DFT results

When Be₂VN₃ (No. 36) is calculated with DFT-r2SCAN, the V/N is 9 Å3/atom.